DFT results

We ran transition-state theory on rev-vdW-DF2//r²SCAN+rVV10 (no better than guessing on published processes) on the initial uptake of MoCl5 after the inhibitor benzenethiol (100 Pa; a full layer wherever it stays) on bare Mo(110) versus amorphous Si3N4 with surface densities of 4.3 nm⁻² NH2 and 4.3 nm⁻² NH (p_precursor = 10 Pa) (remark: this method missed its lab check on sticking probabilities; first steps on ideal surfaces, not a film's selectivity; one patch of a glass that a learned potential made; the slab has a lower form; this approach missed its lab check on selectivity; uptake on Mo(110) may be too high; uptake on Si3N4 may be too high) and found that its log10(R_Mo(110)/R_Si3N4) for uptake at 250 °C is 0.0 and its log10(R_Mo(110)/R_Si3N4) for uptake at 400 °C is 0.5.